Computed values

A sheet of Ta3S5Te (No. 8) (1 layer) was studied in optB88-vdW (remark: doubtful: it includes the strain energy of another functional's geometry), where its formation energy per atom equals -1.1 eV atom⁻¹. Within r2SCAN meta-GGA, Cu3Au-type Zn3Ti (remark: doubtful: it includes the strain energy of another functional's geometry) is found to have a formation energy per atom of -0.2 eV atom⁻¹.